At the r2SCAN+rVV10 level, Sn4Te3S in R-3m shows a CIELAB lightness L* of 87, a CIELAB a* (+ red, − green) of 0.00, a CIELAB b* (+ yellow, − blue) of 0.00 and a chroma (C*ab) of 0.00.

According to r²SCAN, Fe2Cr in I4/mmm has a CIELAB lightness L* of 78, a CIELAB a* (+ red, − green) of 0.00, a CIELAB b* (+ yellow, − blue) of -1 and a chroma (C*ab) of 1.

According to r²SCAN, Al4RhLaGe2 in P4/mmm has a CIELAB lightness L* of 78, a CIELAB a* (+ red, − green) of 2, a CIELAB b* (+ yellow, − blue) of 2 and a chroma (C*ab) of 3.

At the r²SCAN level, modderite (cobalt arsenide) shows a CIELAB lightness L* of 74, a CIELAB a* (+ red, − green) of 0.00, a CIELAB b* (+ yellow, − blue) of 6 and a chroma (C*ab) of 6.

At the r²SCAN level, PtIr2Sc3 in P4/mmm shows a CIELAB lightness L* of 77, a CIELAB a* (+ red, − green) of 3, a CIELAB b* (+ yellow, − blue) of 23 and a chroma (C*ab) of 24.

At the r²SCAN level, InNi2Nb2 in P42/mnm shows a CIELAB lightness L* of 80, a CIELAB a* (+ red, − green) of 1, a CIELAB b* (+ yellow, − blue) of 2 and a chroma (C*ab) of 2.

According to r²SCAN, Ca6SbO8 in Fm-3m has a CIELAB lightness L* of 42, a CIELAB a* (+ red, − green) of -4, a CIELAB b* (+ yellow, − blue) of 5 and a chroma (C*ab) of 7.

According to r²SCAN, AuCuY2 in Amm2 has a CIELAB lightness L* of 82, a CIELAB a* (+ red, − green) of -1, a CIELAB b* (+ yellow, − blue) of 16 and a chroma (C*ab) of 16.